DFT results

compound; symmetry; functional; remark; energy of mixing from Ac2NOBr and Ac2NOCl in the I-4m2 structure [meV/atom]
ordered Ac2NOBr0.5Cl0.5; C222; DFT (PBEsol); doubtful: the cell and its end members may not have kept one structure; 1.263